Simulation summary

Crystal & Symmetry & Case & Functional & Result \\
\hline
Zn$_2$HfSnO$_6$ & R3, no. 146 & - & r²SCAN & direction-averaged optical dielectric constant 4.304; n$_{avg}$ (long-wavelength limit, mean over directions) 2.075; n$_e$ − n$_o$ -0.106 \\
Cu$_2$ZnSiSe$_2$Te$_2$ & Fmm2, no. 42 & [001] axis strained uniaxially by -2% & GGA-PBEsol & strain energy per atom 1.341 meV atom⁻¹; uniaxial stress σ (positive in tension) -0.898 GPa \\
TaW2Nb & Immm & - & PBEsol+DMFT & largest long-lived d-shell local moment in the paramagnetic state 0.074 μ_B; instantaneous d-shell moment (maximum over sites) 1.706 μ_B; quasiparticle mass enhancement factor m*/m$_b$ 1.024 \\
Zr$_2$Ti$_3$VO$_2$ & Imm2, no. 44 & - & GGA-PBEsol & mean separation ⟨d⟩ between vanadium and its 2 closest neighbors 2.048 Å \\